DFT results

Within r²SCAN, hexagonal AlZn3Zr2 (P63/mmc) is found to have an average Bader volume of Zr of 16.8 Å3, an average Bader volume of Zn of 17.7 Å3 and an average Bader volume of Al of 14.0 Å3.
Within r²SCAN, orthorhombic GeNi5Sc6 (Cmmm) is found to have an average Bader volume of Sc of 10.9 Å3, an average Bader volume of Ni of 20.6 Å3 and an average Bader volume of Ge of 24.6 Å3.
Ba8Ag2Au3 (Cmmm) was studied in r²SCAN, where its average Bader volume of Ba equals 35.5 Å3, its average Bader volume of Ag equals 52.5 Å3 and its average Bader volume of Au equals 44.7 Å3.
Within r²SCAN, orthorhombic GeNi8P2 (Immm) is found to have an average Bader volume of Ni of 10.3 Å3, an average Bader volume of Ge of 12.4 Å3 and an average Bader volume of P of 12.7 Å3.
Within r²SCAN, orthorhombic Cu3La2Zn2 (Cmcm) is found to have an average Bader volume of La of 22.9 Å3, an average Bader volume of Cu of 19.2 Å3 and an average Bader volume of Zn of 17.6 Å3.
Within r2SCAN+rVV10, C6H14Cl2FeNO5 (P-1) is found to have an average Bader volume of N of 8.9 Å3, an average Bader volume of H of 5.4 Å3, an average Bader volume of Fe of 8.5 Å3, an average Bader volume of C of 7.9 Å3, an average Bader volume of O of 16.3 Å3 and an average Bader volume of Cl of 32.8 Å3.
Within r²SCAN, monoclinic Ge2Pd5 (C2/c) is found to have an average Bader volume of Pd of 16.4 Å3 and an average Bader volume of Ge of 12.7 Å3.
monoclinic AmSe3Tl3 (P21/m) was studied in r2SCAN+rVV10, where its average Bader volume of Tl equals 35.6 Å3, its average Bader volume of Am equals 21.1 Å3 and its average Bader volume of Se equals 31.6 Å3.
Within r²SCAN, Yb2Au3In5 (Cmc21) is found to have an average Bader volume of Yb of 17.5 Å3, an average Bader volume of Au of 27.2 Å3 and an average Bader volume of In of 22.4 Å3.
Within r²SCAN, YZr5 (Amm2) is found to have an average Bader volume of Y of 19.1 Å3 and an average Bader volume of Zr of 25.8 Å3.
Within r2SCAN+rVV10, triclinic C23H16S (P-1) is found to have an average Bader volume of C of 10.9 Å3, an average Bader volume of H of 6.7 Å3 and an average Bader volume of S of 24.7 Å3.
monoclinic Br5PaZr (P21/m) was studied in r2SCAN+rVV10, where its average Bader volume of Pa equals 22.9 Å3, its average Bader volume of Zr equals 16.3 Å3 and its average Bader volume of Br equals 31.9 Å3.
AcCd5 (P6/mmm) was studied in r²SCAN, where its average Bader volume of Ac equals 29.8 Å3 and its average Bader volume of Cd equals 24.2 Å3.
cubic CoCrSiV (F-43m) was studied in r²SCAN, where its average Bader volume of V equals 9.2 Å3, its average Bader volume of Cr equals 10.7 Å3, its average Bader volume of Co equals 12.1 Å3 and its average Bader volume of Si equals 13.0 Å3.
Within r²SCAN, hexagonal ErZn5 (P63/mmc) is found to have an average Bader volume of Er of 16.8 Å3 and an average Bader volume of Zn of 16.3 Å3.
Within r2SCAN+U, Li4CrPaO6 (C2) is found to have an average Bader volume of Li of 3.1 Å3, an average Bader volume of Cr of 7.7 Å3, an average Bader volume of Pa of 15.4 Å3 and an average Bader volume of O of 14.6 Å3.
orthorhombic Ni2PdSb (Pmmn) was studied in r²SCAN, where its average Bader volume of Ni equals 11.3 Å3, its average Bader volume of Pd equals 15.5 Å3 and its average Bader volume of Sb equals 17.1 Å3.
Fe3Co2 (P4/mmm) was studied in r²SCAN, where its average Bader volume of Fe equals 11.2 Å3 and its average Bader volume of Co equals 11.9 Å3.
monoclinic Mg2Pd5Zn5 (C2/m) was studied in r²SCAN, where its average Bader volume of Mg equals 5.7 Å3, its average Bader volume of Pd equals 19.8 Å3 and its average Bader volume of Zn equals 13.3 Å3.
Within r²SCAN, Tm2Au2Sn (P42/mnm) is found to have an average Bader volume of Tm of 15.3 Å3, an average Bader volume of Au of 26.2 Å3 and an average Bader volume of Sn of 28.3 Å3.
monoclinic magnesium orthotitanate (C2) was studied in r²SCAN, where its average Bader volume of Mg equals 4.9 Å3, its average Bader volume of Ti equals 6.8 Å3 and its average Bader volume of O equals 14.6 Å3.
Within r²SCAN, rhombohedral potassium metathioborate (R-3c) is found to have an average Bader volume of K of 22.1 Å3, an average Bader volume of B of 4.7 Å3 and an average Bader volume of S of 36.4 Å3.
tetragonal HfSiV (I4/mmm) was studied in r²SCAN, where its average Bader volume of Hf equals 14.8 Å3, its average Bader volume of V equals 12.2 Å3 and its average Bader volume of Si equals 20.8 Å3.
Within r2SCAN+U, CsPuCl4 (P21/c) is found to have an average Bader volume of Cs of 40.9 Å3, an average Bader volume of Pu of 20.9 Å3 and an average Bader volume of Cl of 35.8 Å3.